compound & theory & remark & E_b of the adatom relative to the free atom (negative = bound) [eV] \\
\hline
single Ag adatom on 1.5% biaxially tensile-strained Cu(100) & GGA-PBEsol & the same calculation in r2SCAN+rVV10 missed its lab check on metal adatoms & -2.795 \\
lone Ru adatom on a double pseudomorphic Pd layer supported on Ru(0001) & RPBE & the same calculation in r2SCAN+rVV10 missed its lab check on metal adatoms; the added element's arrangement is assumed & -3.212 \\